DFT results

HISS+SOC predicts that ReW2Ni12 (I4/m) (remark: doubtful: it includes the strain energy of another functional's geometry) has an alloy formation enthalpy from the I4/m parent compounds ReNi4 and WNi4 of -1.169 meV/atom.